crystal & space group & case & functional & remark & surface energy [J m⁻²] \\
\hline
La2RhGe3 & P6/mmm & (10-11) surface & r2SCAN & - & 1.18 \\
monoclinic As2Se2S (401) & C2/m & - & r2SCAN+rVV10 & - & 0.22 \\
defect chalcopyrite magnesium gallium selenide (211) & - & - & r2SCAN+rVV10 & - & 0.67 \\
L10 FeNi (201) & P4/mmm & - & r2SCAN & - & 2.56 \\
orthorhombic Sr2BeO3 (010) & Cmce & - & r2SCAN & - & 0.71 \\
tetragonal Ta3Pd7Au2 (118) & I4/mmm & - & r2SCAN & - & 1.99 \\
rhombohedral GaNb4Te4Se4 (11-23) & R3m & - & r2SCAN+rVV10 & may be polar & 0.62 \\
BiInO2 & P63/mmc & (10-11) surface & r2SCAN+rVV10 & - & 0.95 \\
monoclinic CdBiP (111) & C2 & - & r2SCAN+rVV10 & - & 0.53 \\
tetragonal Cr3MnAl2 (102) & P4mm & - & r2SCAN & - & 1.92 \\
HgCd4S5 & R3m & (11-26) surface & r2SCAN+rVV10 & perhaps lowered by a distortion & 0.70 \\
orthorhombic Nb3GaSi (201) & Cmmm & - & r2SCAN & - & 2.47 \\
Ga4SnO8 & C2/m & (20-1) surface & r2SCAN & - & 0.83 \\
Ta5Ge3 & I4/mcm & (310) surface & r2SCAN & - & 2.24 \\
calcium ferrite-type strontium indate (101) & - & - & r2SCAN & - & 1.37 \\
trigonal Cd3Te2Se (01-13) & P3m1 & - & r2SCAN+rVV10 & - & 0.43 \\